{"formula": "monoclinic Cd₆SnS₃Se₄", "sg": "Cm", "case": "+2% (001) biaxial strain, out-of-plane dimension fixed", "xc": "r2SCAN", "avg. NN distance r_NN [Å]": 2.787, "minimum first-shell distance around Se [Å]": 2.773, "longest Se–neighbour distance in the first coordination sphere [Å]": 3.042}
{"formula": "monoclinic InSiGe₂C₃N", "sg": "Pm", "case": "in the GaSiGe₂C₃N lattice", "xc": "HSE06", "avg. NN distance r_NN [Å]": 1.883, "avg. NN distance at the In site (4 neighbors) [Å]": 2.095}
{"formula": "hexagonal V₂MoSe₆", "sg": "P-6m2", "case": "uniaxial [11-20] strain of +2%, laterally clamped", "xc": "r2SCAN+rVV10", "avg. NN distance r_NN [Å]": 2.505, "minimum first-shell distance around Se [Å]": 2.492, "longest Se–neighbour distance in the first coordination sphere [Å]": 2.547}
{"formula": "monoclinic In₃GaAl₆As₆Sb₄", "sg": "C2", "case": "uniaxial [100] strain of +2%, laterally clamped", "xc": "HSE06", "avg. NN distance r_NN [Å]": 2.578, "minimum first-shell distance around Al [Å]": 2.515, "longest Al–neighbour distance in the first coordination sphere [Å]": 2.667}
{"formula": "trigonal CoPtRu₂Si₅", "sg": "P3m1", "case": "in the CoPtNi₂Si₅ lattice", "xc": "r2SCAN", "avg. NN distance r_NN [Å]": 2.278, "avg. NN distance at the Ru site (8 neighbors) [Å]": 2.392}
{"formula": "cubic BaFeO3", "sg": "Pm-3m", "case": "+2.4% uniaxial strain along [111], other dimensions held", "xc": "r2SCAN", "avg. NN distance r_NN [Å]": 2.146, "minimum first-shell distance around Fe [Å]": 1.986, "longest Fe–neighbour distance in the first coordination sphere [Å]": 1.986}
{"formula": "tetragonal Pd₅Cu₄", "sg": "I4/mmm", "case": "+2% (100) biaxial strain, out-of-plane dimension fixed", "xc": "r2SCAN", "avg. NN distance r_NN [Å]": 2.666, "minimum first-shell distance around Pd [Å]": 2.659, "longest Pd–neighbour distance in the first coordination sphere [Å]": 2.865}
{"formula": "hexagonal RbGeBi", "sg": "P6₃mc", "case": "+3.6% shear deformation between [1-100] and [0001]", "xc": "r2SCAN", "avg. NN distance r_NN [Å]": 3.059, "minimum first-shell distance around Rb [Å]": 3.509, "longest Rb–neighbour distance in the first coordination sphere [Å]": 4.314}
{"formula": "monoclinic niobium pentoxide", "sg": "C2/m", "case": "+3.38% shear deformation between [100] and [010]", "xc": "HSE06", "avg. NN distance r_NN [Å]": 1.843, "minimum first-shell distance around Nb [Å]": 1.805, "longest Nb–neighbour distance in the first coordination sphere [Å]": 2.122}
{"formula": "monoclinic Tl₂HgSnS₄", "sg": "C2", "case": "in the Cs₂HgSnS₄ lattice", "xc": "r2SCAN", "avg. NN distance r_NN [Å]": 2.637, "average first-shell bond length around the Tl site [Å]": 3.627}
{"formula": "Sr2ZnAg4Ga3", "sg": "P-4m2", "case": "on the lattice of Sr2MgAg4Ga3", "xc": "r2SCAN", "avg. NN distance r_NN [Å]": 2.824, "avg. NN distance at the Zn site (4 neighbors) [Å]": 2.678}
{"formula": "tetragonal Pt₂CuAl₄", "sg": "I4/mmm", "case": "in the Co₂CuAl₄ lattice", "xc": "r2SCAN", "avg. NN distance r_NN [Å]": 2.582, "avg. NN distance at the Pt site (13 neighbors) [Å]": 2.682}
{"formula": "As5P", "case": "sheet, +0.75% biaxial strain in its plane", "xc": "PBEsol", "avg. NN distance r_NN [Å]": 2.417, "thickness excluding van der Waals radii [Å]": 2.581, "minimum first-shell distance around As [Å]": 2.337, "longest As–neighbour distance in the first coordination sphere [Å]": 2.503}
{"formula": "Pb3Ge7", "sg": "I-4m2", "case": "on the lattice of Sn3Ge7", "xc": "r2SCAN", "avg. NN distance r_NN [Å]": 2.545, "avg. NN distance at the Pb site (4 neighbors) [Å]": 2.806}
{"formula": "tetragonal Mg₂GeTe₄", "sg": "I-42m", "case": "in the Mg₂SiTe₄ lattice", "xc": "HSE06", "avg. NN distance r_NN [Å]": 2.642, "avg. NN distance at the Ge site (4 neighbors) [Å]": 2.582}
{"formula": "orthorhombic AlGaS₂Te", "sg": "Pmm2", "case": "+4.5% shear deformation between [100] and [001]", "xc": "HSE06", "avg. NN distance r_NN [Å]": 2.343, "minimum first-shell distance around Al [Å]": 2.265, "longest Al–neighbour distance in the first coordination sphere [Å]": 2.564}